Simulation summary

| Formula | Space group | Case | Functional | Remark | Result | lab value |
|---|---|---|---|---|---|---|
| beta-Si3N4 | P63/m | vacancy of N, on the N site with 3 Si neighbours at a mean 1.74 Å, net spin 1 μB at charge 0 and 0 μB at charge -1, in a metastable form at charge 0 | r2SCAN | such values missed their lab check | relaxation energy in charge state 0, from the equilibrium geometry of charge state -1 0.97 eV; electron–phonon coupling strength (Huang–Rhys factor) in charge state 0, from the geometry of charge state -1 18; effective harmonic phonon energy of the q = 0 potential energy curve in the 0/-1 configuration coordinate diagram 47 meV; relaxation energy in charge state -1, from the equilibrium geometry of charge state 0 1.01 eV; electron–phonon coupling strength (Huang–Rhys factor) in charge state -1, from the geometry of charge state 0 17; effective harmonic phonon energy of the q = -1 potential energy curve in the 0/-1 configuration coordinate diagram 53 meV | - |
| SiF4* on Si-precovered Mo(110), 14.3 Si nm⁻² | - | 1.12 nm² cell | optB88-vdW//rev-vdW-DF2 | the same calculation in rev-vdW-DF2 missed its lab check on clean surfaces | ΔE_ads (negative for stable adsorption) -0.29 eV; adsorption energy relative to that on the clean surface (positive = destabilized) 0.00 eV | - |
| amorphous oxide with a metal composition of In:Ga:Zn = 2:2:1 | - | Zn atom (bonded to 4 O; 3.90 Å from the defect) at interstitial H (charge -1; as H on metal; nearest metals Zn at 1.7 Å, Ga at 1.7 Å, Ga at 3.1 Å, Ga at 3.4 Å and Zn at 3.5 Å) | r2SCAN | such values missed their lab check; a learned potential made the glass; usually not the lowest form at this charge | ⁶⁷Zn quadrupole coupling C_Q (eQV_zz/h) -40.6 MHz; quadrupolar asymmetry parameter ηQ 0.59 | - |
| surface reaction SiH3N(CH3)2(a) → N(CH3)2(a) + SiH3(a) over Si-terminated IrSi(011) (axes b < a < c) | - | - | rev-vdW-DF2 | this method missed its lab check; a pose with a barely broken bond is lower; it probably has a faster way to split; only an estimate, as no saddle converged | Ea from the adsorbed reactant 0.22 eV | - |
| single gallium atom substituted into the tungsten lattice 4.6 Å beneath the (100) face | - | - | rev-vdW-DF2 | - | height h of Ga above the top atoms of the bare surface -4.65 Å; displacement Δr of Ga from its nominal lattice site 0.01 Å; distance between Ga and the closest W atom 2.75 Å; Bader charge of the gallium atom -0.04 e; maximum atomic displacement d_max in the host 0.05 Å | - |
| gaseous PdS | - | name: palladium monosulfide | ωB97M-V without VV10//ωB97X-D3(BJ) | - | molecular dipole moment 3.00 D | - |
| dried amorphous SiO2 surface with strained, exposed Si and a free OH density of 1.4 nm⁻² | - | C atom (in C8H11O2Si; bonded to 2 C and Si) of reacted SiPh(OMe)3 (split into C8H11O2Si (on O) and CH3O (on Si)), coverage 0.69 per nm² | r2SCAN ΔSCF on r2SCAN+rVV10 geometries | its lab check passed, but had no case like this; one small patch, and a learned potential made the glass; the surface is metastable, as it has a lower form; other products may be lower | carbon 1s ionisation energy referred to the adsorbate-free surface's vacuum level after calibration against a single measured line 289.04 eV | - |
| vanadium boride (V2B3) | Cmcm | - | RPBE//rev-vdW-DF2 | not checked against measurements | formation energy -0.8 eV per atom | formation enthalpy = -345.18 kJ/mol (298 K) |
| bixbyite In2O3 | Ia-3 | Zn on In's site, charge 0, spin 1/2, on the In site with 6 O at a mean 2.19 Å, about C2 symmetry, nucleus: Zn with 6 O at 2.10 to 2.20 Å, part of the defect, 2.1 Å from the atom with the most spin | PBEsol on HSE06 geometries | a lower, rearranged state exists | CQ(⁶⁷Zn) -3.31 MHz; spin density integrated over the atom's Voronoi cell 0.049 electrons | - |
| Ru | Fm-3m | Zr_Ru at the ISF on the (111) plane | r2SCAN (VASP) | this method missed its lab check | Δγ per 1% of sites (dilute random solution estimate) 12.1 mJ/m² | - |
| amorphous Al2O3 with 7.2 OH per nm² | - | reaction O-H* + Ru(EtCp)2 → O-Ru(EtCp)* + EtCpH (Ru(EtCp)2 = bis(ethylcyclopentadienyl)ruthenium) at a full inhibitor layer of ethanol (bound by EtOH + OH* → C2H5O* + H2O; 5.4 per nm²), less one molecule per cell,, 1.11 nm² cell, gas at 10 Pa | transition-state theory on r2SCAN+rVV10 | not checked against measurements; no saddle was found; one patch of a glass that a learned potential made; the products lie above the transition state; the slab has a lower form; with estimated vibrations | log10 of the net rate per site in s⁻¹ at 150 °C, ignoring competing reactions -22.0; log10 of the net rate per site in s⁻¹ at 250 °C, ignoring competing reactions -18.2; log10 of the net rate per site in s⁻¹ at 350 °C, ignoring competing reactions -15.7 | - |
| aqueous cleavage of the Si-O bond of Si(OPO(OH)2)(OSiH3)2-OSiH3 (a cluster model of SiO2) by water | - | 3 further explicit waters, in pure water, associative path | ωB97M-V/C-PCM//B3LYP-D4 | this method missed its lab check | ΔGRC relative to isolated reactants (T = 25 °C) -19.6 kJ mol⁻¹; Gibbs free energy change at 25 °C from the separated reactants to transition state 1 (Si-O bond-forming step) 25.3 kJ mol⁻¹; free energy of intermediate 1 (adduct) at 25 °C with respect to the separated reactants 24.4 kJ mol⁻¹; Gibbs free energy change from the isolated reactants to the second transition state (hydrogen transfer) at 25 °C 32.0 kJ mol⁻¹; free energy of intermediate 2 (an adduct) with respect to the isolated reactants at 25 °C 29.9 kJ mol⁻¹; Gibbs energy ΔG at 25 °C of the third intermediate (an adduct) referenced to infinitely separated reactants 40.4 kJ mol⁻¹ | - |
| first intermediate in the aqueous oxidation of the Si-Ge bond of Si(GeH3)(OH)2-GeH3 (a cluster model of SiGe) by H2O2 with F⁻ | - | 3 further explicit waters, etchant at 1 mol/L, its parts already together, multistep oxidation; at this point: adduct | ωB97M-V/SMD//B3LYP-D4 | - | Wiberg bond order between the central Si and the leaving Ge 0.89; central Si atomic charge (IAO) 1.21 e; IAO atomic charge on the departing Ge atom 0.14 e; Wiberg bond index of the newly formed Si–F bond 0.36 | - |
| HfCp(NMe2)3 adsorbed on Si(111), with one CH3 on each top Si atom | - | coverage 0.87 per nm², intact | r2SCAN+rVV10 | - | slab deformation energy 0.01 eV; adsorbate preparation energy 0.03 eV; ΔE_int of the deformed adsorbate and slab -0.58 eV; E_ads,nl (nonlocal dispersion part of the adsorption energy) -0.48 eV | - |
| ZrF4(-111) in the β phase | - | reaction Zr(hfac)3* + F* → Zr vacancy + ZrF(hfac)3(g) at a top Zr atom (originally bonded to 6 F), 1.80 nm² cell | RPBE//r2SCAN+rVV10 | not checked against measurements; a state may be metastable | E_des of the etch product -1.26 eV | - |
| H loss from adsorbed C2H4 to give CH2CH* and H* on β-Mo2N(001) with Mo/N termination | - | - | RPBE//rev-vdW-DF2 | - | Ea from the adsorbed reactant 0.59 eV; apparent activation energy relative to the gas-phase reactant 0.10 eV | - |
| the second intermediate in the aqueous cleavage of the Ge-O bond of Ge(OH)2F-OSiH3 (a cluster model of SiGe's oxide) by H3PO4 | - | 3 further explicit waters, etchant at 1 mol/L, associative path; at this point: adduct | ωB97M-V/SMD//B3LYP-D4 | - | Wiberg bond order between the central Ge and the leaving O 0.42; central Ge atomic charge (IAO) 1.79 e; IAO atomic charge on the departing O atom -0.84 e | - |
| amorphous SiC:H dielectric whose H atomic fraction is 42% (represented by Si40C44H60) | - | reaction Si-H + H2 → Si-H + H2 of one molecule with one Si-H bond, at one 1.47 Å bond picked for a low transition state, with the attacked Si bonded to 1 H and 3 C, and the leaving H to 1 Si | r2SCAN on r2SCAN+rVV10 geometries | not checked against measurements; the glass is a bond-switching model | energy of the pre-reaction complex relative to the gas-phase molecule and the bare glass 0.11 eV | - |
| first intermediate in the aqueous cleavage of the Si-O bond of Si(OSiH3)2(OCH3)-OSiH3 (a cluster model of SiO2) by water | - | 3 further explicit waters, in pure water, associative path; at this point: adduct | ωB97M-V/SMD//B3LYP-D4 | - | Wiberg bond order between the central Si and the leaving O 0.70; central Si atomic charge (IAO) 1.86 e; IAO atomic charge on the departing O atom -1.01 e | - |
| the gas-phase ion-pair formation e⁻ + AsH2(NHMe) → AsH2⁻ + NHMe⁺ (rearranged) + e⁻ | - | - | CCSD(T)//ωB97X-D3(BJ) | not checked against measurements | thermochemical reaction threshold ΔE(0 K) 7.25 eV | - |
| reactant complex for Al(CH3)3 + Si(OH)(OSiH3)3 → Al(OSi(OSiH3)3)(CH3)2 + CH4 in the gas phase | - | singlet; second reactant: a molecular model of a lone silanol; surface modeled: silica | PBE0-D3(BJ)//ωB97X-D3(BJ) | not checked against measurements | enthalpy relative to the separated reactants at 298 K -74.4 kJ mol⁻¹ | - |
| amorphous InGaZnO4 of low density (5.53 g/cm³) | - | O atom (neighbours Zn at 2.01 Å (which has 4 O), Zn at 2.10 Å (4 O), In at 2.13 Å (4 O), In at 2.28 Å (6 O); 2.85 Å from the defect) at an O vacancy (charge 0; the missing O was bonded to 1 In, 1 Ga and 2 Zn; nearest metals Ga at 1.6 Å, Zn at 1.8 Å, In at 2.2 Å, Zn at 2.6 Å and Ga at 3.5 Å) | HSE06 on r2SCAN geometries | such values missed their lab check; a learned potential made the glass | C_Q (e²qQ/h) of ¹⁷O 2.40 MHz; quadrupolar asymmetry parameter ηQ 0.50 | - |
| WCl5 adsorbed on bare monoclinic HfO2(-111) | - | coverage 0.76 per nm², intact | ωB97M-V//r2SCAN+rVV10 | not checked against measurements | binding energy to the surface (negative if bound) -3.99 eV | - |
| dissociative ionization of gaseous SiH2(NiPr2) to SiH2⁺ + NiPr2 + 2e⁻ by electron impact | - | - | B2GP-PLYP-D3(BJ)//ωB97X-D3(BJ) | not checked against measurements | thermochemical reaction threshold ΔE(0 K) 11.90 eV | - |
| (100) face of MgO with no preadsorbed species | - | etch step COF2(g) → COF (on 1 Mg and 1 O) + F (on 2 Mg) (COF2 breaking its C-F bond), 1.41 nm² cell | HSE06-D3(BJ)//r2SCAN+rVV10 | the product is barely a minimum | theoretical energy gap Eg of the thin slab with its surface states after reaction, before product desorption 4.78 eV | - |
| free-standing rs-ZnO(110) (bulk space group Fm-3m, thickness of 7 cation layers) | - | bare | one-shot HSE06 on r2SCAN+rVV10 orbitals and geometries | not checked against measurements | energy of the crystal that it was cut from relative to the bulk wurtzite (P63mc) phase 256.7 meV per cation | - |
| lutetium nickel boride (LuNi4B) | P6/mmm | - | TASK | not checked against measurements | (ρ₀λ)_a, constant mean free path 22.5 ×10⁻¹⁶ Ω m²; ρλ along the c axis at constant λ 8.79 ×10⁻¹⁶ Ω m²; orientation-averaged ρ₀λ figure of merit in the constant-mean-free-path approximation 14.8 ×10⁻¹⁶ Ω m² | - |
| bond scission of adsorbed CH3CH2CH2CH3 that gives CH3CH2CH2CH2* and H* on nickel (111) | - | - | harmonic transition-state theory on optB88-vdW//rev-vdW-DF2 | the same calculation in rev-vdW-DF2 missed its lab check on barriers | log10(kf/s⁻¹) at 200 °C 4.2; log10(kf/s⁻¹) at 300 °C 5.5; log10(kf/s⁻¹) at 400 °C 6.5; base-10 logarithm of the per-site reverse rate constant in s⁻¹ at 300 °C and unit coverages 8.3; log10 of the reactive uptake coefficient per gas-surface collision at T = 300 °C -5.1 | - |
| the reaction CHNH* → HCN* + H* on Rh(111) | - | - | r2SCAN+rVV10//rev-vdW-DF2 | not checked against measurements; the slab's lower magnetic state isn't used | reaction energy at infinite separation of the adsorbed species 0.15 eV | - |
| Hf0.5Zr0.5O2 (Pca2₁) doped with Ce at 6.25% of the cation sublattice | - | (111) film at -3% biaxial strain, one quasi-random Hf15Zr15Ce2O64 cell | LDA | not checked against measurements | a 5.139 Å; unit-cell edge b 4.982 Å; lattice constant c 5.008 Å | - |
| OsSi2 | C2/m | r2SCAN structure, axes b < c < a | r2SCAN + spin-orbit coupling + Boltzmann transport with a constant mean free path | not checked against measurements; it has a gap, or nearly one, in some functional, so may be no metal | [ρ(B) − ρ(0)]/ρ(0) (orbital, B ⊥ J, mean of three axes, Bλ = 100 T nm) 2.0 %; [ρ(B) − ρ(0)]/ρ(0) (orbital, B ⊥ J, mean of three axes, Bλ = 1000 T nm) 110 %; three-axis-averaged longitudinal orbital magnetoresistance at Bλ = 100 T·nm 0.63 %; three-axis-averaged longitudinal orbital magnetoresistance at Bλ = 1000 T·nm 12 % | - |
| the reaction cyclo[CCCH2CH2CCH(O)CH2CH2]* → cyclo[CCCH2CH2CH(O)CCHCH2]* + H* on Ir(211) | - | - | rev-vdW-DF2 | not checked against measurements | reaction energy at infinite separation of the adsorbed species -0.60 eV | - |